First-principles data

| Crystal | Case | Method | Surface energy per unit area [J/m2] |
|---|---|---|---|
| cubic BP (110) surface | 11.2 Å thin film | MACE-MPA-0+D3(BJ) (machine-learned potential) | 2.2 |